Task: estimate the r²SCAN+rVV10 result for C2H8NO3P in #19.
Answer: mean electron effective mass 1.10 electron masses

Q: What does r2SCAN give for LaAg2GaGe (lanthanum silver gallium germanide) in #129?
A: The unscreened plasma energy of free electrons is 4.66 eV, the least unscreened plasma energy over polarisations is 4.03 eV, the lowest plasmon is 12.20 eV, the plasmonic quality −ε1/ε2 at 633 nm is 0.09, the sunlight absorbed by an opaque piece is 41 % and the daylight through a 10 nm film is 31 %.

Q: What does r2SCAN give for intermetallic Y5Rh6Zn in #71?
A: The reflectance (450 nm) is 35 %, the reflectance (550 nm) is 46 %, the reflectance (633 nm) is 54 % and the reflectance (650 nm) is 55 %.

Q: What does r²SCAN with spin–orbit coupling give for inverse perovskite Ba3SiO?
A: The valence spin splitting is 0.00 meV, the valence spin splitting coefficient α is 0.00 eV Å, the conduction spin splitting is 0.00 meV and the conduction spin splitting coefficient α is 0.00 eV Å.

Q: What does HSE06 give for Cu2Fe3TiP6O24 in #1?
A: The sizes of the largest moments within atomic spheres (Fe) is 4.04 μB, the sizes of the largest moments within atomic spheres (Cu) is 0.93 μB and the sizes of the largest moments within atomic spheres (O) is 0.14 μB.

Q: What does r2SCAN give for Sc8CP3Se3 in #166?
A: The electrons per atom (filled shells, Se 4p) is 4.8 and the band centre from the Fermi level (filled shells, Se 4p) is -4.66 eV.

Q: What does r2SCAN give for BaCaAl4 in P-3m1?
A: The mean Bader basin volume (Ba) is 26.0 Å³, the mean Bader basin volume (Ca) is 14.9 Å³ and the mean Bader basin volume (Al) is 25.1 Å³.

Q: What does r²SCAN+rVV10 give for V2Cs4O3S4 in #62?
A: The mean Bader basin volume (Cs) is 35.8 Å³, the mean Bader basin volume (V) is 8.8 Å³, the mean Bader basin volume (O) is 18.2 Å³ and the mean Bader basin volume (S) is 34.7 Å³.

Task: estimate the r²SCAN+rVV10 result for Tl3Tm3US8 (thallium thulium uranium sulfide) in #166.
Answer: distance to the next valence band of its spin 0.02 eV

Q: What does r2SCAN give for Cr4AuGaC2 (chromium gold gallium carbide) in #187?
A: The interband ε2 (0.5 eV) is 48, the interband ε2 (0.75 eV) is 40, the interband ε2 (1 eV) is 44, the interband ε2 (1.25 eV) is 45, the interband ε2 (1.5 eV) is 34 and the interband ε2 (2 eV) is 19.

Q: What does r²SCAN+rVV10 give for Ca2YbSbBr3 in P4/mmm?
A: The mean electron effective mass is 0.40 electron masses.

Q: What does r²SCAN+rVV10 give for RbHS3 in #4?
A: The distance to the next valence band is 0.00 eV.

Task: estimate the r2SCAN result for intermetallic La4AuAl in #11.
Answer: volume 30.4 Å³ per atom

Task: estimate the r2SCAN result for intermetallic Cu4Au3Ga2 in #12.
Answer: formation energy -0.06 eV per atom

Task: estimate the r2SCAN result for intermetallic Ba6Rh2PtAu in #146.
Answer: mean Bader charge (Ba) 1.06 e, mean Bader charge (Rh) -1.72 e, mean Bader charge (Pt) -1.63 e and mean Bader charge (Au) -1.30 e

Q: What does r2SCAN give for intermetallic FeCo7 in #71?
A: The volume is 11.1 Å³ per atom.